formula & space group & functional & remark & calculated onset above band gap [eV] & onset of direct absorption at 10 per μm [eV] & direct absorption at 589 nm [per μm] & efficiency of an ideal solar cell 0.5 μm thick by direct absorption [%] \\
\hline
CoMnAsO$_{6}$ & C2/c & r2SCAN+U shifted to the HSE06 gap & - & 0.00 & 2.19 & 0.00 & 19.4 \\
KCrP$_{2}$Se$_{3}$S$_{4}$ & C2 & r2SCAN+rVV10 shifted to the HSE06 gap & - & 0.06 & 3.15 & 0.00 & 7.8 \\
Rb3NdBi2Se6 & C2/m & r2SCAN+rVV10 shifted to the HSE06 gap & 4f levels left out & 0.38 & 3.00 & 0.00 & 5.1 \\
Ge5Si11 & Cm & r2SCAN shifted to the HSE06 gap & - & 1.36 & 2.89 & 0.34 & 7.7 \\
Pm3AgO6 & P-1 & r2SCAN shifted to the HSE06 gap & 4f levels left out & 0.20 & 3.02 & 0.00 & 8.5 \\
Zn$_{3}$Fe$_{8}$GaO$_{16}$ & Pm & r2SCAN+U shifted to the HSE06 gap & - & 0.58 & 3.34 & 0.46 & 8.9 \\
Tl$_{6}$SeS$_{2}$ & P31m & r2SCAN+rVV10 shifted to the HSE06 gap & - & 0.15 & 1.70 & 25 & 27.1 \\
NaNb10O18 & P21/c & r2SCAN shifted to the HSE06 gap & - & 0.26 & 1.60 & 37 & 24.4 \\